Calculated properties

Compound, Case, Functional, Remark, "log10 of the net rate per site in s⁻¹ at 250 °C, for this reaction in the absence of competing ones", "log10 of the net rate per site in s⁻¹ at 400 °C, for this reaction in the absence of competing ones", "log10 of the net rate per site in s⁻¹ at 550 °C, for this reaction in the absence of competing ones"
clean (110) surface of tungsten, "reaction [C2H3O2]* + MoO2Cl2 → Cl* + [C2H3O2]MoO2Cl* at a full inhibitor layer of acetic acid (bound by AcOH → C2H3O2* + ½ H2; 7.4 per nm²), surface cell area 1.48 nm², p = 10 Pa", transition-state theory on rev-vdW-DF2//r2SCAN+rVV10, "not checked against measurements; an unconfirmed saddle; the adsorbed precursor is ionized, so this holds only at about one per cell; the product can fall back, so it assumes a further step that takes 1 s; with estimated vibrations", -22.3, -20.5, -19.3